Simulation summary

## interstitial H near the interface of SiO2 on relaxed Si0.25Ge0.75(001), 1.8 Å into Si$_{0.25}$Ge$_{0.75}$ from interface 2, bonded to 1 Ge + 1 Si at charge +1 and to 1 Si at charge -1
HSE results
remark: one site in one model; this method missed its lab check
effective correlation energy U_eff at charge state 0: -0.14 eV

## H_i near the interfaces of the ZrO$_2$/SiO$_2$/Si(001) stack, 1.3 Å into the amorphous SiO2 from interface 1, the upper (001) face of Si against SiO2, bonded to 1 O at charge +1, bonded to 1 Si at charge -1
TASK results
remark: one site in one model; its rebonding leaves an atom further out short of a bond; not converged with the cell's size; its depth differs with its charge; the same calculation in HSE06 missed its lab check
effective correlation energy U_eff at charge state 0: 0.77 eV

## interstitial oxygen close to the interface of m-HfO$_2$(001) with amorphous SiO$_2$, d = 5.5 Å from interface 1 into a-SiO$_2$, bonding: 1 O (q = +2), 2 Si (q = -2)
r²SCAN results
remark: one site in one model; includes a wider rearrangement of the stack; the defect moves or rebonds away from this site; not converged with the cell's size; its depth differs with its charge; the same calculation in HSE06 missed its lab check
effective correlation energy U_eff at charge state -1: -2.24 eV

## H interstitial near the interface of fully strained In$_{0.5}$Ga$_{0.5}$P on GaAs(001), 5.3 Å into In$_{0.5}$Ga$_{0.5}$P from interface 1, bonded to 1 P in charge state +1 and to 1 Ga in charge state -1
HSE results
remark: one site in one model; its depth differs with its charge; this method missed its lab check
effective correlation energy U_eff at charge state 0: -0.72 eV

## a C vacancy near the interface of nitrided SiO2 on the polar faces of 4H-SiC, 1.3 Å into the 4H-SiC from interface 1, the Si face, (0001), of 4H-SiC against nitrided SiO2, at a site bonded to 4 Si
TASK results
remark: one site in one model; the defect moves or rebonds away from this site; the same calculation in HSE06 missed its lab check
effective correlation energy U_eff at charge state +1: 0.12 eV
effective correlation energy U_eff at charge state 0: 1.11 eV

## interstitial B near the interface of HfO2/SiO2 on Si(001) (model 2), 0.0 Å into the amorphous SiO2 from interface 3, the second interface of SiO2 with HfO2, bonded to 2 O at charge +3, bonded to 2 Hf + 1 O at charge -1
TASK results
remark: one site in one model; includes a wider rearrangement of the stack; the defect moves or rebonds away from this site; not converged with the cell's size; its depth differs with its charge; the same calculation in HSE06 missed its lab check
effective correlation energy U_eff at charge state +2: -1.15 eV
effective correlation energy U_eff at charge state +1: 4.07 eV
effective correlation energy U_eff at charge state 0: -1.41 eV

## V_Ga near the interface of SiO$_2$ on the polar faces of Al$_{0.25}$Ga$_{0.75}$N, Al$_{0.25}$Ga$_{0.75}$N side of interface 1 (metal face (0001), against SiO$_2$), 5.8 Å deep, coordinated by 4 N
TASK results
remark: one site in one model; not converged with the cell's size; an unsure charge correction; the same calculation in HSE06 missed its lab check
effective correlation energy U_eff at charge state -2: 0.43 eV

## interstitial N near the interface of amorphous Al2O3 on amorphous InGa3Zn2O8, 0.7 Å into the amorphous InGa3Zn2O8 from interface 2, bonded to 1 In + 2 O at charge +3, bonded to 1 Ga + 1 O + 2 Zn at charge -1
HISS results
remark: one site in one model; includes a wider rearrangement of the stack; not converged with the cell's size; the same calculation in HSE06 missed its lab check
effective correlation energy U_eff at charge state +2: 0.47 eV

## interstitial H near the interface of SiO2 on Ge(001), 7.2 Å into the Ge from interface 2, bonded to 2 Ge at charge +1, bonded to 1 Ge at charge -1
HSE results
remark: one site in one model; this method missed its lab check
effective correlation energy U_eff at charge state 0: -0.20 eV

## a Ga vacancy near the interface of HfO2 on GaN(0001), 3.5 Å into the GaN from interface 1, the Ga face, (0001), of GaN against HfO2, at a site bonded to 4 N
TASK results
remark: one site in one model; the defect moves or rebonds away from this site; includes a wider rearrangement of the stack; not converged with the cell's size; an unsure charge correction; the same calculation in HSE06 missed its lab check
effective correlation energy U_eff at charge state +3: 1.02 eV

## V_Si defect in the near-interface region of SiO$_2$-on-Si$_{0.75}$Ge$_{0.25}$(110) with Si$_{0.75}$Ge$_{0.25}$ pseudomorphically strained to Si, 8.7 Å from interface 1 on the Si$_{0.75}$Ge$_{0.25}$ side, at a site with 3 Ge and 1 Si nearest neighbours
r²SCAN results
remark: one site in one model; not converged with the cell's size; the same calculation in HSE06 missed its lab check
effective correlation energy U_eff at charge state +1: 0.16 eV
effective correlation energy U_eff at charge state 0: 0.62 eV

## interstitial O in the near-interface region of the Al$_2$SiO$_5$/GaN(0001) system, d = 1.3 Å into a-Al$_2$SiO$_5$ from interface 2 (GaN N face (000$\bar{1}$) / Al$_2$SiO$_5$), 2×Al + 1×Si in the +2 state, 3×Al in the -2 state
HSE results
remark: one site in one model; the defect moves or rebonds away from this site; this method missed its lab check
effective correlation energy U_eff at charge state +1: 0.76 eV

## a Si vacancy near the interface of nitrided SiO2 on Si(110), 8.4 Å into the Si from interface 1, at a site bonded to 4 Si
HISS results
remark: one site in one model; the same calculation in HSE06 missed its lab check
effective correlation energy U_eff at charge state +1: 0.33 eV
effective correlation energy U_eff at charge state 0: 0.56 eV
effective correlation energy U_eff at charge state -1: 0.22 eV

## interstitial oxygen near the interface between amorphous HfO$_2$ and monolayer MoS$_2$, 0.1 Å into the monolayer MoS2 from interface 1, bonded to 1 S at charge 0, bonded to 1 H + 1 Hf at charge -2
HSE06+D3(BJ) results
remark: one site in one model; the defect moves or rebonds away from this site; this method missed its lab check
effective correlation energy U_eff at charge state -1: -0.93 eV

## vacant As site near the boundary between HfO$_2$ and GaAs(110), IF 1, upper (110) GaAs face against HfO$_2$, depth 7.1 Å in GaAs, NN: 4 Ga
r²SCAN results
remark: one site in one model; the defect moves or rebonds away from this site; the same calculation in HSE06 missed its lab check
effective correlation energy U_eff at charge state -1: 0.53 eV
effective correlation energy U_eff at charge state -2: -0.39 eV

## O interstitial in 2:3:1 (In:Ga:Zn) amorphous In-Ga-Zn oxide, site that relaxes to a peroxide ion in charge state 0, with one O bonded to Ga at 1.90 Å and In at 2.16 Å and the second O to Ga at 1.94 Å and Zn at 2.18 Å
r²SCAN results
remark: a learned potential made the glass; not checked against measurements, and a related check on crystals missed; a single hole may be bound too weakly; one site in one model; includes a lasting rearrangement of the glass
U_eff: -0.12 eV

## interstitial H near the Si$_3$N$_4$/Si(111) interface, amorphous Si$_3$N$_4$ layer, 1.3 Å away from interface 2, bonded to 1 nitrogen atom(s) when the charge is +1 and 1 when it is -1
HSE results
remark: one site in one model; its rebonding leaves an atom further out short of a bond; the H stays a proton, with its electrons on the stack's own atoms; not converged with the cell's size; this method missed its lab check
effective correlation energy U_eff at charge state 0: 0.01 eV

## O vacancy near the interface of amorphous Al$_2$O$_3$ on bixbyite In$_2$O$_3$(001), 7.2 Å into bixbyite In$_2$O$_3$ from interface 2, site bonded to 4 In
HSE results
remark: one site in one model; this method missed its lab check
effective correlation energy U_eff at charge state +1: 0.03 eV

## O interstitial in 3:2:1 (In:Ga:Zn) amorphous In-Ga-Zn oxide, where it rests as peroxide at charge 0, bond lengths O–In 2.11, 2.34, 2.56 Å on one oxygen end and O–In 2.17, 2.26, 2.31 Å on the other
HSE results
remark: a learned potential made the glass; not checked against measurements, and a related check on crystals missed; a single hole may be bound too weakly; one site in one model; a lower form exists; includes a lasting rearrangement of the glass
U_eff: -0.46 eV

## O vacancy close to the o-Hf$_{0.5}$Zr$_{0.5}$O$_2$(100)/a-Al$_2$O$_3$ heterointerface, interface 1, depth 5.1 Å into a-Al$_2$O$_3$, 3 aluminum neighbors
HISS results
remark: one site in one model; a nearby site is lower; a lower state of another sort isn't counted; a lower structure may be missing; the same calculation in HSE06 missed its lab check
effective correlation energy U_eff at charge state +1: -0.01 eV

## oxygen interstitial near the heterointerface of an amorphous HfO$_2$ film on amorphous InGa$_3$Zn$_2$O$_8$, depth of 0.7 Å in amorphous HfO$_2$ from interface 1, 1 O neighbor(s) in charge state +2, 2 Hf and 2 Zn neighbor(s) in charge state -2
r²SCAN results
remark: one site in one model; includes a wider rearrangement of the stack; not converged with the cell's size; the same calculation in HSE06 missed its lab check
effective correlation energy U_eff at charge state -1: -0.44 eV

## W_Hf near the interface of monolayer WSe$_2$ capped with amorphous HfO$_2$, interface 1, depth 1.8 Å into a-HfO$_2$, 5 oxygen neighbors
TASK results
remark: one site in one model; includes a wider rearrangement of the stack; the same calculation in HSE06 missed its lab check
effective correlation energy U_eff at charge state +1: 0.98 eV

## interstitial O in amorphous Ga-Zn oxide (Ga:Zn = 5:1), at a site where it rests at charge 0 as a peroxide ion, with O bonded to Ga at 1.94 Å, Ga at 2.03 Å, and O bonded to Ga at 1.91 Å, Ga at 2.08 Å
DD-PBE0 results
remark: a learned potential made the glass; not checked against measurements, and a related check on crystals missed; a single hole may be bound too weakly; one site in one model; a lower form of another sort isn't counted
U_eff: -1.13 eV